DFT results

Calculations on Nd₂MgCu₂ (space group P4/mbm) with r²SCAN yield a L* value of 78, a CIELAB a* (+ red, − green) of 4, a b* of 5 and a CIELAB chroma C* of 6.
With r²SCAN, we obtain for In₂CrZr₂S₆ (space group C2/m) an electric field gradient (EFG) Vzz at indium nuclei of -3.39 ×10²¹ V/m², an EFG asymmetry parameter η at the In site of 0.16, an In quadrupolar coupling constant CQ (absolute value) of 63.3 MHz, a highest pure quadrupole resonance frequency of indium of 10.5 MHz, an electric field gradient (EFG) Vzz at chromium nuclei of 5.14 ×10²¹ V/m² and an EFG asymmetry parameter η at the Cr site of 0.32.
Calculations on V₁₂Au₃Si (space group Pmmm) with r²SCAN yield a DOS at EF of 1.03 per eV per atom.
Calculations on Cu6CoGeS8 (space group F-43m) with r²SCAN yield an elastic tensor component C11 of 110 GPa, an elastic tensor component C12 of 74.2 GPa and an elastic tensor component C44 of 37.6 GPa.
Calculations on HfVAu₄ (space group P4/mmm) with r²SCAN yield a ρλ along the worst axis of 58.2 ×10⁻¹⁶ Ω m².
Calculations on Nb5Al2Sb (space group I4/mcm) with r²SCAN yield an atomic volume of 17.9 A^3/atom.
With r²SCAN+rVV10, we obtain for Bi₂WO₄(TeO₃)₂ (space group C2/c) a G-modulus of 30.5 GPa, a modulus of elasticity of 78.7 GPa, a Poisson ratio (ν) of 0.29, a calculated density of 7.93 g/cc, a bulk modulus −V(∂P/∂V) of 61.1 GPa and an elastic anisotropy (universal index) of 1.3.
With r²SCAN, we obtain for Ca₆Au₅ (space group Immm) a G-modulus of 18.2 GPa, a modulus of elasticity of 48.2 GPa, a Poisson ratio (ν) of 0.33, a calculated density of 7.25 g/cc, a bulk modulus −V(∂P/∂V) of 46.6 GPa and an elastic anisotropy (universal index) of 0.10.